Within MACE-MPA-0 (machine-learned potential), Mg₂Hg₂Se₃Te in Pm is found to have a lowest optical phonon frequency at Γ (imaginary shown as negative) of 20.31 1/cm. Within DFT-PBEsol, half-Heusler MnNiSb in F-43m is found to have a lowest optical phonon frequency at Γ (imaginary shown as negative) of 185.2 1/cm.